a-InGaZnO (In:Ga:Zn = 3:2:1), In atom (bonded to 6 O; 3.61 Å from the defect) at an O vacancy (charge +2; the missing O was bonded to 2 In, 1 Ga and 1 Zn; nearest metals In at 2.3 Å, In at 2.3 Å, Ga at 2.3 Å, Zn at 2.4 Å and Ga at 3.6 Å) | LAK on r²SCAN geometries (remark: such values missed their lab check, which had only other elements; a learned potential made the glass; includes a lasting rearrangement of the glass) | quadrupole coupling C_Q of ¹¹⁵In 216 MHz
a-InGaZnO (In:Ga:Zn = 10:1:1), In atom (with a share of the trapped electrons; neighbours O at 2.16, 2.18 and 2.19 Å; nearest metal In at 3.20 Å; 1.82 Å from the defect) at an O vacancy (charge 0; the missing O was bonded to 4 In; nearest metals In at 1.8 Å, In at 2.0 Å, In at 2.4 Å, In at 2.7 Å and In at 3.9 Å) | r2SCAN (remark: such values missed their lab check, which had only other elements; a learned potential made the glass) | quadrupole coupling C_Q of ¹¹⁵In -308 MHz | field-gradient asymmetry η 0.50
amorphous InGaO_x (In/Ga = 1/2), In atom (bonded to 6 O; to 7 O without the defect; 2.28 Å from the defect) at an O vacancy (charge +2; the missing O was bonded to 3 In and 1 Ga; nearest metals Ga at 2.3 Å, In at 2.3 Å, In at 2.4 Å, In at 2.7 Å and Ga at 2.9 Å) | LAK on r²SCAN geometries (remark: such values missed their lab check, which had only other elements; a learned potential made the glass) | quadrupole coupling C_Q of ¹¹⁵In 111 MHz
amorphous InZnO_x (In/Zn = 5/1), In atom (bonded to 6 O; 2.81 Å from the defect) at interstitial H (charge +1; as a hydroxyl; nearest metals In at 2.6 Å, In at 2.7 Å, In at 2.7 Å, In at 2.8 Å and In at 2.8 Å) | HSE06 on r²SCAN geometries (remark: such values missed their lab check, which had only other elements; a learned potential made the glass) | quadrupole coupling C_Q of ¹¹⁵In -145 MHz
a-InGaZnO (In:Ga:Zn = 2:1:2), In atom (with a share of the trapped electrons; neighbours O at 2.11, 2.13, 2.14 and 2.39 Å; nearest metal Ga at 3.00 Å; 1.9 Å from the defect) at an O vacancy (charge 0; the missing O was bonded to 2 In and 2 Ga; nearest metals In at 1.9 Å, Ga at 2.1 Å, Ga at 2.2 Å, In at 2.4 Å and Zn at 2.9 Å) | HSE06 on r²SCAN geometries (remark: such values missed their lab check, which had only other elements; a learned potential made the glass; it may ionize in a larger cell) | quadrupole coupling C_Q of ¹¹⁵In -81 MHz | field-gradient asymmetry η 0.25
a-InGaZnO (In:Ga:Zn = 3:1:1), In atom (bonded to 5 O; 3.15 Å from the defect) at interstitial H (charge -1; as a hydroxyl; nearest metals Zn at 2.5 Å, Ga at 2.7 Å, In at 2.7 Å, Zn at 2.7 Å and In at 2.9 Å) | HSE06 on r²SCAN geometries (remark: such values missed their lab check, which had only other elements; a learned potential made the glass; it may ionize in a larger cell; metals trap two of the electrons, and in HSE06 such forms are almost never as stable as charge +1) | quadrupole coupling C_Q of ¹¹⁵In 286 MHz
amorphous InGaO_x (In/Ga = 3/1), In atom (bonded to 4 O at 2.03 to 2.09 Å), sample 8, generated by quenching, no defect introduced | r²SCAN with semicore states (remark: such values missed their lab check, which had only other elements; a learned potential made the glass) | quadrupole coupling C_Q of ¹¹⁵In 231 MHz
amorphous In-Zn oxide (In:Zn = 1:1), In atom (bonded to 6 O; 3.83 Å from the defect) at interstitial H (charge -1; as H on metal; nearest metals Zn at 1.6 Å, Zn at 1.6 Å, In at 2.9 Å, In at 2.9 Å and In at 3.2 Å) | LAK on r²SCAN geometries (remark: such values missed their lab check, which had only other elements; a learned potential made the glass; usually not the lowest form at this charge; includes a lasting rearrangement of the glass) | quadrupole coupling C_Q of ¹¹⁵In 296 MHz
a-InGaZnO (In:Ga:Zn = 1:2:1), In atom (bonded to 6 O; 2.79 Å from the defect) at an O vacancy holding two H (charge +2; as one H on metal and a hydroxyl; the missing O was bonded to 2 Ga and 1 Zn; nearest metals Ga at 1.6 Å, Zn at 2.7 Å, Ga at 2.8 Å, Ga at 2.8 Å and Ga at 3.1 Å) | HSE06 on r²SCAN geometries (remark: such values missed their lab check, which had only other elements; a learned potential made the glass) | quadrupole coupling C_Q of ¹¹⁵In -214 MHz
amorphous In$_{2}$O$_{3}$ (a-In$_{2}$O$_{3}$), In atom (bonded to 5 O; to 6 O without the defect; 2.57 Å from the defect) at an O vacancy (charge +2; the missing O was bonded to 4 In; nearest metals In at 2.1 Å, In at 2.1 Å, In at 2.6 Å, In at 3.0 Å and In at 3.5 Å) | HSE06 on r²SCAN geometries (remark: such values missed their lab check, which had only other elements; a learned potential made the glass) | quadrupole coupling C_Q of ¹¹⁵In 150 MHz
amorphous InZnO_x (In/Zn = 2/1), In atom (bonded to 5 O; to 6 O without the defect; 2.68 Å from the defect) at interstitial H (charge -1; as H on metal; nearest metals In at 1.8 Å, Zn at 2.2 Å, Zn at 2.5 Å, In at 2.7 Å and In at 3.0 Å) | LAK on r²SCAN geometries (remark: such values missed their lab check, which had only other elements; a learned potential made the glass; usually not the lowest form at this charge; includes a lasting rearrangement of the glass) | quadrupole coupling C_Q of ¹¹⁵In -164 MHz
amorphous In-Ga oxide (In:Ga = 2:1), In atom (bonded to 6 O; 3.63 Å from the defect) at an O vacancy with one H 2.6 Å away (charge -1; as H on metal; the missing O was bonded to 3 In and 1 Ga; the metals nearest to the vacant site are In at 1.7 Å, Ga at 2.2 Å, In at 2.2 Å, Ga at 2.5 Å and Ga at 3.5 Å) | HSE06 on r²SCAN geometries (remark: such values missed their lab check, which had only other elements; a learned potential made the glass; metals trap two of the electrons, and in HSE06 such forms are almost never as stable as charge +1; the sign means little, as η is near 1) | quadrupole coupling C_Q of ¹¹⁵In 81 MHz
amorphous InZnO_x (In/Zn = 1/3), In atom (bonded to 6 O; 2.73 Å from the defect) at an O vacancy holding two H (charge +2; as one H on metal and a hydroxyl; the missing O was bonded to 1 In and 3 Zn; nearest metals In at 1.9 Å, Zn at 2.2 Å, Zn at 2.2 Å, Zn at 2.3 Å and In at 3.3 Å) | r2SCAN (remark: such values missed their lab check, which had only other elements; a learned potential made the glass) | quadrupole coupling C_Q of ¹¹⁵In -182 MHz | field-gradient asymmetry η 0.39
a-InGaZnO (In:Ga:Zn = 5:1:6), In atom (bonded to 6 O; 2.75 Å from the defect) at interstitial H (charge +1; as a hydroxyl; nearest metals Zn at 2.4 Å, Ga at 2.6 Å, Zn at 2.6 Å, Zn at 2.7 Å and In at 2.8 Å) | HSE06 on r²SCAN geometries (remark: such values missed their lab check, which had only other elements; a learned potential made the glass) | quadrupole coupling C_Q of ¹¹⁵In 199 MHz
amorphous InGaO_x (In/Ga = 1/1), In atom (bonded to 4 O at 2.04 to 2.11 Å), sample 7, generated by quenching, no defect introduced | LAK on r²SCAN geometries (remark: such values missed their lab check, which had only other elements; a learned potential made the glass) | quadrupole coupling C_Q of ¹¹⁵In -319 MHz
amorphous In-Zn oxide (In:Zn = 1:2), In atom (bonded to 5 O; 2.95 Å from the defect) at an O vacancy (charge +2; the missing O was bonded to 2 In and 2 Zn; nearest metals Zn at 2.3 Å, Zn at 2.3 Å, In at 2.7 Å, In at 3.0 Å and Zn at 3.0 Å) | HSE06 on r²SCAN geometries (remark: such values missed their lab check, which had only other elements; a learned potential made the glass) | quadrupole coupling C_Q of ¹¹⁵In -155 MHz
amorphous InGaO_x (In/Ga = 1/5), In atom (bonded to 5 O; 3.75 Å from the defect) at an O vacancy (charge +2; the missing O was bonded to 3 Ga; nearest metals Ga at 2.1 Å, Ga at 2.5 Å, Ga at 2.8 Å, Ga at 3.1 Å and Ga at 3.2 Å) | LAK on r²SCAN geometries (remark: such values missed their lab check, which had only other elements; a learned potential made the glass) | quadrupole coupling C_Q of ¹¹⁵In -269 MHz
a-InGaZnO (In:Ga:Zn = 2:1:3), In atom (bonded to 5 O and 1 H; to 5 O without the defect; 1.89 Å from the defect) at interstitial H (charge -1; as H on metal; nearest metals Zn at 1.6 Å, In at 1.9 Å, Zn at 2.4 Å, Zn at 2.5 Å and Ga at 2.9 Å) | LAK on r²SCAN geometries (remark: such values missed their lab check, which had only other elements; a learned potential made the glass; usually not the lowest form at this charge) | quadrupole coupling C_Q of ¹¹⁵In -183 MHz
a-InGaZnO (In:Ga:Zn = 1:4:1), In atom (bonded to 6 O at 2.11 to 2.26 Å), sample 5, generated by quenching, no defect introduced | LAK on r²SCAN geometries (remark: such values missed their lab check, which had only other elements; a learned potential made the glass) | quadrupole coupling C_Q of ¹¹⁵In -139 MHz
amorphous In-Ga-Zn oxide (In:Ga:Zn = 3:1:2), In atom (bonded to 6 O; to 5 O without the defect; 2.98 Å from the defect) at an O vacancy (charge +2; the missing O was bonded to 2 In and 1 Zn; nearest metals Zn at 2.2 Å, In at 2.3 Å, In at 2.4 Å, Zn at 2.7 Å and In at 3.0 Å) | LAK on r²SCAN geometries (remark: such values missed their lab check, which had only other elements; a learned potential made the glass; includes a lasting rearrangement of the glass) | quadrupole coupling C_Q of ¹¹⁵In 109 MHz